DFT results

Rh$_{2}$CoAl, (11$\bar{2}$0) slab, about 8 Å thick, with Pt for the outermost Al by r²SCAN (remark: doubtful) => WF 4.68 eV
ordered Sc$_{0.4}$In$_{0.4}$Ga$_{0.2}$N (Immm, no. 71), Cd$_\text{Sc}$, 1 in 6 by AK13 => theoretical widest gap in the density of states around E$_{F}$ 1.193 eV, theoretical ε(lowest unoccupied) − ε(highest occupied) 0.000 eV
YAlCO (P6$_{3}$mc, no. 186), (11$\bar{2}$0) surface, 5.1 Å film by r²SCAN => theoretical bandgap 0.88 eV
Ba3Cr2O8 (R-3m), Ca substituting for Ba (6-fold site), 1 in 6 by r²SCAN => spin polarization P close to the Fermi level 99.77 %, net μ$_{spin}$ per cell 4 Bohr magnetons, highest spin magnetic moment among all atomic sites 0.806 Bohr magnetons
Zr$_{3}$Ti$_{4}$NiSi$_{8}$ (Pm, no. 6), neutral Ni$_\text{i}$, 32-atom cell, from the pure elements by r²SCAN => formation energy -0.51 eV
SrNi$_{4}$P$_{2}$ (P4$_{2}$/mnm, no. 136) by r2SCAN+rVV10 => formation enthalpy -0.60 eV/atom
Au$_{4}$Ag (C2/m, no. 12), (110) surface, 6.9 Å film by r²SCAN => surface energy γ 1.14 J/m2
Pt$_{3}$Pd$_{2}$ (I4/mmm, no. 139), (110) surface, 5.8 Å film by HSEsol => theoretical bandgap 0.00 eV
rock-salt cerium monoxide, (001) surface, 7.4 Å film by r2SCAN+D3(BJ) => WF 2.35 eV
ZrFe$_{2}$Al (Immm, no. 71) by r²SCAN (remark: doubtful) => bulk modulus B$_{0}$ 114 GPa
TiPtSe$_{4}$ (C2/m, no. 12), two-dimensional crystal, 3 layers by HSE06+D3 => theoretical smallest direct gap 1.370 eV
BaMgGa (P4/nmm) by MGGAC => average DOS within approximately ±0.4 eV of the Fermi level 0.660 states/eV per atom
Ac$_{2}$Cu$_{2}$O$_{2}$SeS (Imma, no. 74) by r²SCAN => formation enthalpy -2.25 eV/atom
Ta$_{2}$WMoO$_{11}$ (R3m, no. 160), Zr$_\text{Ta}$ (site 2 of 2), 1 in 4 by DSH => theoretical widest gap in the density of states around E$_{F}$ 2.310 eV, net μ$_{spin}$ per cell 1 Bohr magnetons, highest spin magnetic moment among all atomic sites 0.376 Bohr magnetons
CrPd9Ag2 (P4/mmm), Ti substituting for Cr, 1 in 4 by r²SCAN (remark: not the ground state) => average DOS within approximately ±0.4 eV of the Fermi level 0.975 states/eV per atom, spin polarization P close to the Fermi level 4.25 %, highest spin magnetic moment among all atomic sites 3.385 Bohr magnetons
TiNiCu$_{2}$ (P2$_{1}$/m, no. 11), (010) surface, 5.6 Å film by HSE06 => average DOS within approximately ±0.2 eV of the Fermi level 0.529 states/eV per atom